First-principles data

With r2SCAN, we obtain for B3O2F5 (Cc) a V/N of 11.4 Å³ per atom. Calculations on silver metasilicate (P21/c) with r2SCAN yield a modulus of rigidity (G) of 18 GPa and a Young's modulus (Y) of 51 GPa.